First-principles data

SiCl$_{2}$F$_{2}$ on the Si-terminated (111) surface of C54-phase TiSi$_{2}$
functional: rev-vdW-DF2
ZPE change on adsorption: 0.02 eV
net Bader charge of the adsorbate: -0.05 e
work-function difference between the surface with and without the adsorbate, one adsorbate per 1.36 nm²: 0.06 eV
upper end of the adsorbate's harmonic vibrational spectrum: 942 1/cm